Simulation summary

When Na$_{2}$ZrSeO$_{6}$ (R$\bar{3}$) ((0001) in-plane biaxial strain of +2%) is calculated with M06-HF, the calculated band gap is 11.10 eV.
We ran HSE06 hybrid DFT on Ba$_{2}$Ni$_{2}$Sn (C2/c) and found that its calculated band gap is 0.00 eV.